Simulation summary

1. zirconium at the coincidence-lattice interface of iridium (111) with the titanium-terminated (111) face of TiN, one impurity atom per 1.02 nm², near-coincidence match of 16:13 surface cells, in-plane rotation 13.9°, misfit accommodated by straining TiN 0.8% and 0.8%: RPBE (remark: the same calculation in r2SCAN missed its lab check; an idealized interface, with no sites tried inside the TiN; the conductor would break within itself first) Rice-Wang change in the work of separation per solute atom (negative if embrittling) (solute on the TiN fracture surface) 2.90 eV
2. Zr at the Ir(111)/TaN(0001) coincidence interface with Ta-terminated WC-type TaN, one impurity atom per 1.02 nm², near-coincidence match of 16:13 surface cells, in-plane rotation 13.9°, misfit accommodated by straining TaN 2.7% and 2.7%: DFT-PBEsol (remark: the same calculation in r2SCAN missed its lab check; an idealized interface, with no sites tried inside the TaN; the conductor would break within itself first) Rice-Wang change in the work of separation per solute atom (negative if embrittling) (solute on the TaN fracture surface) 2.12 eV
3. beryllium at the coincidence-lattice interface of copper (111) with the nitrogen-terminated (111) face of TiN, one impurity atom per 0.66 nm², near-coincidence match of 4:3 surface cells, in-plane rotation 30°, misfit accommodated by straining TiN -2.4% and -2.4%: RPBE (remark: the same calculation in r2SCAN missed its lab check; an idealized interface, with no sites tried inside the TiN) Rice-Wang change in the work of separation per solute atom (negative if embrittling) (solute on the TiN fracture surface) -1.11 eV
4. grain-boundary Si in fcc Cu (Σ27 symmetric tilt, (115) plane, [1-10] axis), one segregated atom for every 1.00 nm² of boundary: DFT-r2SCAN (remark: only its sign was checked against measurements) Rice-Wang change in the work of separation per solute atom (negative if embrittling) (solute at its most stable site on either fracture surface) -0.28 eV, change in the work of separation per area (solute at its most stable site on either fracture surface) -0.05 J/m²
5. interstitial F at the coincidence interface of C54 TiSi2(001) with N-terminated wurtzite AlN(000-1), one solute atom per 0.79 nm², matched at 4:9 surface cells, rotated by 0.1°, AlN strained by 2.5% and 1.9%, with a the shortest axis and c the longest: DFT-PBEsol (remark: the same calculation in r2SCAN missed its lab check; an idealized interface, with no sites tried inside the AlN; the fracture surfaces are metastable; a lower, rearranged form on a fracture surface isn't counted; the conductor would break within itself first; includes a transfer of charge that parted faces wouldn't have) Rice-Wang change in the work of separation per solute atom (negative if embrittling) (solute on the AlN fracture surface) 1.12 eV
6. Mo at the coincidence-lattice interface between Cu(111) and Si-terminated 3C-SiC(111), one impurity atom per 0.72 nm², near-coincidence match of 13:9 surface cells, in-plane rotation 13.9°, misfit accommodated by straining SiC -1.4% and -1.4%: RPBE (remark: the same calculation in r2SCAN missed its lab check; an idealized interface, with no sites tried inside the SiC; the conductor would break within itself first) Rice-Wang change in the work of separation per solute atom (negative if embrittling) (solute on the Cu fracture surface) 1.03 eV
7. niobium at the coincidence-lattice interface of rhodium (111) with the titanium-terminated (111) face of TiN, one impurity atom per 1.00 nm², near-coincidence match of 16:13 surface cells, in-plane rotation 13.9°, misfit accommodated by straining TiN -0.4% and -0.4%: DFT-r2SCAN (remark: this method missed its lab check; an idealized interface, with no sites tried inside the TiN; the conductor would break within itself first) Rice-Wang change in the work of separation per solute atom (negative if embrittling) (solute on the TiN fracture surface) 3.20 eV, change in the work of separation per area (solute on the TiN fracture surface) 0.51 J/m²
8. Mn_Al substitutional defect at the RuAl(110)/Ti(0001) coincidence-lattice interface, solute coverage 1 atom per 1.26 nm², 10:18 coincidence cell, 5.3° rotation, Ti strained -2.2% and -4.2%: DFT-r2SCAN (remark: this method missed its lab check; an idealized interface, with no sites tried inside the Ti; a lower structure may exist; a lower, rearranged form isn't counted; the conductor would break within itself first) Rice-Wang change in the work of separation per solute atom (negative if embrittling) (solute on the RuAl fracture surface) -0.09 eV, change in the work of separation per area (solute on the RuAl fracture surface) -0.01 J/m²
9. Zn solute atom at a CSL interface of Cu(111) and Ti(0001), solute coverage 1 atom per 0.66 nm², 4:3 coincidence cell, 30° rotation, Ti strained -0.6% and -0.6%: RPBE (remark: the same calculation in r2SCAN missed its lab check; an idealized interface, with no sites tried inside the Ti; the conductor would break within itself first) Rice-Wang change in the work of separation per solute atom (negative if embrittling) (solute on the Ti fracture surface) -0.02 eV
10. Mo on the Ru site at the coincidence interface between RuAl(110) and Ta-terminated TaN(0001) in the WC structure, one impurity atom per 1.51 nm², near-coincidence match of 6:10 surface cells, in-plane rotation 24.7°, misfit accommodated by straining TaN 1.6% and -0.5%: RPBE (remark: the same calculation in r2SCAN missed its lab check; an idealized interface, with no sites tried inside the TaN; the conductor would break within itself first) Rice-Wang change in the work of separation per solute atom (negative if embrittling) (solute on the RuAl fracture surface) -0.74 eV
11. C segregant at the coincidence interface between Rh(111) and β-Si3N4(0001), one impurity atom per 1.56 nm², near-coincidence match of 25:3 surface cells, in-plane rotation 30°, misfit accommodated by straining Si3N4 2% and 2%: DFT-r2SCAN (remark: this method missed its lab check; an idealized interface, with no sites tried inside the Si3N4; the host has moments that may be an artifact; the fracture surfaces are metastable; includes a transfer of charge that parted faces wouldn't have) Rice-Wang change in the work of separation per solute atom (negative if embrittling) (solute on the Si3N4 fracture surface) 1.18 eV, change in the work of separation per area (solute on the Si3N4 fracture surface) 0.12 J/m²
12. Ti on the Ni sublattice at the Σ5 (310)[001] symmetric tilt GB of NiSi2 with the fluorite structure, one segregated atom for every 0.92 nm² of boundary: RPBE (remark: not checked against measurements; may depend strongly on the coverage; the fracture surfaces are metastable; the cut leaves faces that lie above the crystal's plain ones) Rice-Wang change in the work of separation per solute atom (negative if embrittling) (solute left where the cleavage finds it) 0.44 eV
13. Au-doped Σ9 (221)[1-10] symmetric tilt grain boundary in bcc Mo, one segregated atom for every 0.89 nm² of boundary: DFT-PBEsol (remark: only its sign in r2SCAN was checked against measurements) Rice-Wang change in the work of separation per solute atom (negative if embrittling) (solute at its most stable site on either fracture surface) -0.90 eV
14. interstitial C atom at the commensurate interface between the Si-terminated (111) surfaces of CoSi2 and 3C-SiC, one impurity atom per 1.10 nm², near-coincidence match of 9:13 surface cells, in-plane rotation 13.9°, misfit accommodated by straining SiC 1.5% and 1.5%: RPBE (remark: the same calculation in r2SCAN missed its lab check; an idealized interface, with no sites tried inside the SiC; it's nearly two separate defects in one place; on the faces it's nearly two separate defects) Rice-Wang change in the work of separation per solute atom (negative if embrittling) (solute on the CoSi2 fracture surface) 0.77 eV
15. Si-site Mo at the commensurate tetragonal WSi2(110)/TiN(111) heterointerface, Ti-terminated on the TiN side, one impurity atom per 0.71 nm², near-coincidence match of 4:9 surface cells, in-plane rotation 0.2°, misfit accommodated by straining TiN 1.2% and 0.4%: RPBE (remark: the same calculation in r2SCAN missed its lab check; an idealized interface, with no sites tried inside the TiN; the conductor would break within itself first) Rice-Wang change in the work of separation per solute atom (negative if embrittling) (solute on the WSi2 fracture surface) -0.96 eV
16. W at the coincidence interface of Rh(111) with two sheets of graphene, solute density one per 0.81 nm², 13:16 coincidence cell, 13.9° rotation, graphene strained by -1.6% and -1.6%: r²SCAN+rVV10 (remark: the same calculation in r2SCAN missed its lab check; an idealized interface, with no sites tried inside the graphene; the host has moments that may be an artifact) Rice-Wang change in the work of separation per solute atom (negative if embrittling) (solute on the graphene fracture surface) 9.36 eV, change in the work of separation per area (solute on the graphene fracture surface) 1.86 J/m²
17. Y at the coincidence interface of Mo(001) with TiN(001), one solute atom per 0.79 nm², matched at 8:9 surface cells, rotated by 45°, TiN strained by -0.7% and -0.7%: DFT-r2SCAN (remark: this method missed its lab check; an idealized interface, with no sites tried inside the TiN; may not be fully relaxed) Rice-Wang change in the work of separation per solute atom (negative if embrittling) (solute on the Mo fracture surface) -1.11 eV, change in the work of separation per area (solute on the Mo fracture surface) -0.22 J/m²
18. Mn substituting for Mo at the coincidence interface of tetragonal MoSi2(110) with Ti(0001), one solute atom per 0.71 nm², matched at 4:9 surface cells, rotated by 0.1°, Ti strained by 2.8% and 2.5%: DFT-r2SCAN (remark: this method missed its lab check; an idealized interface, with no sites tried inside the Ti; the conductor would break within itself first) Rice-Wang change in the work of separation per solute atom (negative if embrittling) (solute on the Ti fracture surface) 1.65 eV, change in the work of separation per area (solute on the Ti fracture surface) 0.37 J/m²
19. Ta substitution for Si at the (113) TB of C54 TiSi2, one solute atom per 0.72 nm², Miller indices for the setting with short a, intermediate b and long c: DFT-PBEsol (remark: not checked against measurements; the fracture surfaces are metastable) Rice-Wang change in the work of separation per solute atom (negative if embrittling) (solute at its most stable site on either fracture surface) 0.01 eV
20. W substituting for Si at the coincidence interface of Si-terminated CoSi2(111) with N-terminated WC-type TaN(0001), one solute atom per 0.86 nm², matched at 7:12 surface cells, rotated by 10.9°, TaN strained by -2.2% and -2.2%: DFT-PBEsol (remark: the same calculation in r2SCAN missed its lab check; an idealized interface, with no sites tried inside the TaN; a lower structure may exist; the clean interface may be only metastable; the conductor would break within itself first; the fracture surfaces are metastable) Rice-Wang change in the work of separation per solute atom (negative if embrittling) (solute on the CoSi2 fracture surface) 0.68 eV
21. Cl at the coincidence interface of Cu(111) with two sheets of 2H-MoS2, one impurity atom per 1.04 nm², near-coincidence match of 19:12 surface cells, in-plane rotation 6.6°, misfit accommodated by straining MoS2 -0.2% and -0.2%: r²SCAN+rVV10 (remark: the same calculation in r2SCAN missed its lab check; an idealized interface, with no sites tried inside the MoS2) Rice-Wang change in the work of separation per solute atom (negative if embrittling) (solute on the Cu fracture surface) -2.44 eV, change in the work of separation per area (solute on the Cu fracture surface) -0.37 J/m²
22. P substituting for W at the coincidence interface of tetragonal WSi2(110) with Ta-terminated WC-type TaN(0001), one solute atom per 0.71 nm², matched at 4:9 surface cells, rotated by 0.2°, TaN strained by 3.1% and 2.3%: RPBE (remark: the same calculation in r2SCAN missed its lab check; an idealized interface, with no sites tried inside the TaN; the conductor would break within itself first) Rice-Wang change in the work of separation per solute atom (negative if embrittling) (solute on the WSi2 fracture surface) -0.96 eV
23. Ag at the fcc Ir Σ7 (321)[-111] symmetric tilt GB, one segregated atom for every 0.83 nm² of boundary: DFT-PBEsol (remark: only its sign in r2SCAN was checked against measurements) Rice-Wang change in the work of separation per solute atom (negative if embrittling) (solute at its most stable site on either fracture surface) -1.92 eV
24. Si-site Sb at the coincidence heterointerface of CoSi2(111) (Si termination) with Ti(0001), solute coverage 1 atom per 0.86 nm², 7:12 coincidence cell, 10.9° rotation, Ti strained -2.2% and -2.2%: RPBE (remark: the same calculation in r2SCAN missed its lab check; an idealized interface, with no sites tried inside the Ti; the partner has distorted; the fracture surfaces are metastable; the interface was relaxed in a higher electronic state; the conductor would break within itself first) Rice-Wang change in the work of separation per solute atom (negative if embrittling) (solute on the CoSi2 fracture surface) -1.68 eV